Q: What does r²SCAN give for NiCu4Zn4 [I4/mmm]?
A: The volume is 12 Å³ per atom.

Task: estimate the r²SCAN result for Bi2Y2O7 [P21].
Answer: electronic permittivity by r2SCAN 5.10